With HISS+SOC, we obtain for BiCa₄Te₂Br(100) surface (I4/mmm) (9.4 Å thick film) a calculated energy gap of 1.74 eV.

Calculations on Cu₂Co (I4/mmm) with SevenNet-l3i5 (machine-learned potential) yield a VRH shear modulus G of 52.49 GPa, a Young's modulus (Voigt–Reuss–Hill average) of 144.1 GPa, a C11 of 297.1 GPa, a C12 of 85.11 GPa, a C13 of 162.0 GPa and a C33 of 295.8 GPa.

With r²SCAN+D3(BJ), we obtain for the (010) surface of Bi3AsS3 (P21/m) (8.2 Å film) an electron affinity χ of 4.23 eV.

Calculations on Ga₂Zn₂Y (I4/mmm) with PET-OMAD-S (machine-learned potential) yield an E_form of -0.45 eV per atom.

Calculations on GaIn₂P₂As (I4̄m2) with HSE yield a calculated smallest direct gap of 1.189 eV.

With GGA-PBEsol, we obtain for a neutral V_Sc center (next to 1 Ni, 6 Sc and 7 Zn) in Zn₅NiSc₆ (Cmmm) (36-atom host supercell, chemical potentials taken from the elemental phases) a formation enthalpy of 2.29 eV.

With GGA-PBEsol, we obtain for a slab cut parallel to the (010) plane of Sc₆SiSe₅ (thickness ≈ 12 Å, indexed as {110} in the underlying cubic cell, Al substituted for the outermost Sc) a calculated energy gap of 0.00 eV.

With GGA-PBEsol, we obtain for CuAlW₅Ti (Pmm2) a V/N of 14.9 Å^3/atom.